Crystal & Space group & Case & measured & Method & Electron effective mass m* [m_0] \\
\hline
CdF2 & Pnma & +3% biaxial strain in the (010) plane & unstrained CdF2 (Fm-3m): electron mass 0.4 m_e & BEEF-vdW & 0.37 \\